DFT results

Q: What does RPBE ΔSCF on r²SCAN+rVV10 geometries give for an N atom (bonded to 2 C and Si, and to Si of the surface) of intact adsorbed SiH(NMe2)3 on bare, unpassivated NiSi(010) (space group No. 62, Pnma setting, b shortest) (θ = 0.89 nm⁻²) (remark: its lab check passed, but had no case like this; the thin slab distorts; the surface is metastable, as it has a lower form; at best metastable, as a reacted form is lower)?
A: The nitrogen 1s electron binding energy below the Fermi level after calibration against a single experimental peak is 399.79 eV.

Q: What does HSE06 on r²SCAN geometries give for a Zn atom (neighbours O at 1.88, 1.92, 1.96 and 2.02 Å; H at 1.98 Å; nearest metal Zn at 3.04 Å; 1.98 Å from the defect) at interstitial H (charge 0; as H on metal; nearest metals Zn at 2.0 Å, Ga at 2.3 Å, Ga at 2.5 Å, Zn at 2.6 Å and Zn at 2.7 Å) in non-crystalline InGaZnO₄ (remark: a learned potential made the glass; the structure isn't a minimum in HSE06; this form is never the stable one in HSE06)?
A: The atomic s spin population ρs in the PAW sphere is -0.010 electrons, the p component of the local spin magnetization in the PAW sphere is -0.004 electrons and the d-orbital spin population in the atom's PAW sphere is 0.042 electrons.

Task: estimate the HSE06 result for C_In in cubic InP (space group #216).
Answer: shortest C–P bond length, q = +1 2.00 Å, Δr(C) from the lattice site, q = +1 0.03 Å, shortest C–P bond length, q = 0 1.85 Å, Δr(C) from the lattice site, q = 0 0.65 Å, shortest C–P bond length, q = -1 1.82 Å and Δr(C) from the lattice site, q = -1 0.92 Å

Task: estimate the r2SCAN result for Pt₂LaB (space group #180) (DFT-r2SCAN optimised crystal structure).
Answer: ρ₀λ product along a (constant mean free path approximation) 35.7 ×10⁻¹⁶ Ω m², ρ₀λ product along c (constant mean free path approximation) 22.1 ×10⁻¹⁶ Ω m² and ratio λ/⟨σ⟩ of mean free path to direction-averaged conductivity (constant λ) 29.6 ×10⁻¹⁶ Ω m²

Task: estimate the transition-state theory on rev-vdW-DF2//r²SCAN+rVV10 result for the reaction SiMe3(NMe2) → SiMe3* + NMe2* (SiMe3(NMe2) = (dimethylamino)trimethylsilane) on Cu (110), bare (1.08 nm² periodic slab, gas held at 10 Pa) (remark: this method missed its lab check on sticking probabilities; a lower path may exist; with estimated vibrations).
Answer: base-10 logarithm of the unimolecular rate constant from the adsorbed state in s⁻¹ at 250 °C -1.8

Q: What does rev-vdW-DF2 give for the reaction Mo(N(CH3)2)2* → Mo(CH3NCH2)(N(CH3)2)* + H* on Mo(321)?
A: The breaking C-H bond distance at the TS is 1.53 Å, the imaginary frequency of the transition state (magnitude, rigid slab) is 1000 cm^-1, the net Bader charge of the adsorbate at the transition state is -0.68 e and the ΔZPE‡ (forward) is -0.12 eV.

Q: What does RPBE//rev-vdW-DF2 give for the reaction [CH3][N]1[Si]2[N]([CH3])[C]12[CH3]* → cyclo[C(CH3)(NCH3)N(CH3)Si]* on Ru(10-11) (remark: not checked against measurements; a bond is so stretched that an adsorbate may be little more than its pieces; a pose with a barely broken bond is lower)?
A: The surface reaction energy ΔE, each adsorbate in its own cell is -0.47 eV.

Q: What does HSE06 on r²SCAN geometries give for a Ga atom (bonded to 4 O; to 5 O without the defect; 1.72 Å from the defect) at an O vacancy (charge 0; the missing O was bonded to 1 In and 2 Ga; nearest metals Ga at 1.6 Å, Ga at 1.7 Å, In at 2.0 Å, Ga at 3.0 Å and Ga at 3.3 Å) in amorphous In-Ga-Zn-O (In:Ga:Zn = 1:4:1) (remark: such values missed their lab check; a learned potential made the glass)?
A: The gallium-71 quadrupolar coupling C_Q is -8.0 MHz.

Task: estimate the r²SCAN on r²SCAN+rVV10 geometries result for an F atom (bonded to B; accepting 2 H bonds from N; one of 3 alike) of intact adsorbed BF3 on AlN(0001), with NH2 on three in four of the top Al atoms and NH3 on the rest (coverage 1.00 per nm²) (remark: the slab has an unscreened polarization field).
Answer: ground-state QTAIM charge of F -0.85 e, Bader charge on core-ionised F, counting the hole's positive charge -0.02 e, Bader electrons gained by the adsorbate upon core-hole creation (overestimates the charge transfer) 0.14 and spread of the F 1s initial-state shifts across like atoms (highest minus lowest) 0.39 eV

Task: estimate the scalar-relativistic CCSD(T) result for a free pair of neutral oxygen and iodine atoms (lowest-energy electronic solution found, vs. two non-interacting atoms) (remark: not checked against measurements).
Answer: interaction potential at an internuclear distance of 1.1 Å 41.48 eV, interaction potential at an internuclear distance of 1.2 Å 23.00 eV, interaction potential at an internuclear distance of 1.3 Å 11.77 eV, interaction potential at an internuclear distance of 1.4 Å 5.100 eV, interaction potential at an internuclear distance of 1.5 Å 1.256 eV and interaction potential at an internuclear distance of 1.6 Å -0.850 eV

Task: estimate the LDA result for a CuInP2S6-type monolayer of CuInP2S6 in its polar form (the polar form is taken with its dipole pointing up, in an applied vertical field D/ε0, positive upward, atoms held fixed, steps are vacuum above minus below, without the applied field's own drop) (remark: not checked against measurements).
Answer: potential jump in a 2 V/nm applied perpendicular field 1432.1 mV

Q: What does LAK on r²SCAN geometries give for a Ga atom (neighbours O at 1.81, 1.81 and 1.83 Å; nearest metal Ga at 3.12 Å; 1.88 Å from the defect) at an O vacancy holding one H (charge 0; as H on metal; the missing O was bonded to 1 In and 2 Ga; nearest metals Ga at 1.8 Å, Ga at 1.9 Å, In at 2.2 Å, Ga at 3.5 Å and Ga at 3.8 Å) in amorphous In-Ga-Zn oxide (In:Ga:Zn = 2:3:1) (remark: a learned potential made the glass; this form is never the stable one in HSE06)?
A: The atomic s spin population ρs in the PAW sphere is 0.018 electrons, the p component of the local spin magnetization in the PAW sphere is 0.041 electrons and the d-orbital spin population in the atom's PAW sphere is 0.012 electrons.

Task: estimate the PBE0-D3(BJ)//ωB97X-D3(BJ) result for gaseous Si(vinyl)Cl2 (name: dichloro(vinyl)silicon) (remark: not checked against measurements).
Answer: VIE 8.30 eV, adiabatic ionisation energy 7.17 eV, EA_vert 1.35 eV, adiabatic electron affinity (AEA) 2.16 eV and anion vertical detachment energy 3.00 eV

Q: What does r2SCAN give for the Σ29 (520)[001] symmetric tilt grain boundary in fluorite CoSi2 (remark: not checked against measurements)?
A: The γGB is 1.28 J/m^2 and the excess volume per area, ΔV/A is 0.24 Å.

Q: What does DD-PBE0 on HSE06 geometries give for an Al_Ti-V_O pair in anatase TiO₂ (space group #141) (charge +2, spin 1/2, about C1 symmetry, nucleus: Al with 5 O at 1.77 to 1.86 Å, part of the defect, 5.69 Å from the atom with the most spin) (remark: the defect's images may have set the spin's place; the isotropic part lacks core polarization)?
A: The isotropic component of the aluminum-27 hyperfine interaction is -0.16 MHz and the ²⁷Al dipolar hyperfine coupling b (A∥ = a_iso + 2b) is 0.09 MHz.

Task: estimate the r²SCAN+rVV10 result for the etch step (*Ge)2(*SiF)SiF + F2(g) → (*Ge)2SiF2 + *SiF2 (F2 breaking the Si-Si dimer bond; Ge in place of two of the site's Si neighbours) on Si(100)-(2×1):F with one F on each dimer atom (cell area 1.18 nm²).
Answer: length of the new Si-F bond in the product (shorter of two) 1.58 Å and length of the new Si-F bond in the product (longer of two) 1.58 Å

Q: What does harmonic free energies on RPBE//rev-vdW-DF2 give for PF₃ on Ir(111) (A = 1.03 nm²) (remark: rough, and ignores reactions)?
A: The equilibrium surface density of the adlayer, 200 °C, 10 Pa PF₃ is 3.9 per nm², the equilibrium surface density of the adlayer, 300 °C, 10 Pa PF₃ is 0.0 per nm² and the equilibrium surface density of the adlayer, 400 °C, 10 Pa PF₃ is 0.0 per nm².

Task: estimate the ωB97M-V//ωB97X-D3(BJ) result for the protonolysis reaction IrF₆(g) + CH₃OH(g) → Ir(CH₃O)F₅(g) + HF(g) (remark: this method missed its lab check on transition metals' reaction enthalpies; strong spin-orbit coupling is left out).
Answer: ΔH_rxn at 298 K -63.2 kJ/mol, Gibbs free energy of reaction at 100 °C and 1 bar -63.5 kJ/mol, Gibbs free energy of reaction at 200 °C and 1 bar -63.6 kJ/mol, Gibbs free energy of reaction at 300 °C and 1 bar -63.8 kJ/mol and Gibbs free energy of reaction at 400 °C and 1 bar -64.1 kJ/mol

Q: What does r²SCAN-D4//ωB97X-D3(BJ) give for the gas-phase addition MoO2Br2 + HCHO → Mo(HCOO)(OH)Br2 (remark: not checked against measurements)?
A: The enthalpy change from the isolated reactants to the transition state of step 1 of 2 on the S = 1 surface at 298 K is 211.9 kJ/mol.

Task: estimate the HSE06-D3(BJ)//r²SCAN+rVV10 result for the reaction N-H* + HfCl4 → N-HfCl3* + HCl at a full inhibitor layer of methanesulfonic acid (bound by MeSO3H + NH2* → CH3SO3* + NH3; 3.4 per nm²) on amorphous Si3N4 with 4.3 NH2 and 4.3 NH per nm² (1.16 nm² cell) (remark: not checked against measurements; its edge-sharing tetrahedra may be unusually reactive; one patch of a glass that a learned potential made; the slab has a lower form).
Answer: ETS relative to the separated reactants 0.73 eV, activation energy Ea referenced to the adsorbed state 2.24 eV, ΔETS = ETS(with inhibitor) − ETS(without inhibitor), best site on each surface 2.23 eV, energy of the adsorbed products relative to the separated reactants -0.49 eV and overall energy change of reaction from isolated reactants to isolated products -0.19 eV

Q: What does HSE06 ΔSCF on r²SCAN+rVV10 geometries give for a Cl atom (in Cl3Hf; bonded to Hf; one of 3 alike) of the adsorbed product of the step O-H* + HfCl4 → O-HfCl3* + HCl on hydroxylated bixbyite In2O3(111), with 3.4 bridging OH per nm² (coverage 0.56 per nm²) (remark: not checked against measurements; the product may have lower forms)?
A: The Cl 2p3/2 core-level shift (CLS) from the line of Cl bound to Hf in gas-phase HfCl₄ is -3.03 eV.

Task: estimate the scalar-relativistic r²SCAN result for a free pair of neutral boron and tin atoms (lowest-energy state found, μ > 0 for Sn(δ+) polarity).
Answer: permanent dipole moment (PDM) at R = 0.4 Å -0.39 D, permanent dipole moment (PDM) at R = 0.45 Å -0.64 D, permanent dipole moment (PDM) at R = 0.5 Å -2.22 D, permanent dipole moment (PDM) at R = 0.6 Å -1.03 D, permanent dipole moment (PDM) at R = 0.7 Å -0.52 D and permanent dipole moment (PDM) at R = 0.8 Å -0.03 D

Task: estimate the G₀W₀@r²SCAN + r²SCAN relaxation energies result for Sn_Al in Al₇BN₈ (space group #8) (ordered-alloy cell, site 4b, N coordination number 4, mean interatomic distance to these N atoms 1.90 Å) (remark: a charge may not be stable; the host's gap may be too narrow; not converged with the cell's size; not checked against measurements).
Answer: (+/0) charge transition level above the VBM 4.26 eV and (0/-) charge transition level above the VBM 4.23 eV

Task: estimate the ωB97M-V/C-PCM//B3LYP-D4 with no outer waters and a literature proton hydration energy result for H⁺ release from aqueous [Sc(OH)₂(H₂O)₄]⁺ to form dissolved [Sc(OH)₃(H₂O)₃] (remark: the same calculation in ωB97M-V/SMD missed its lab check; a structure keeps a stray imaginary mode).
Answer: pKa (25 °C) 5.8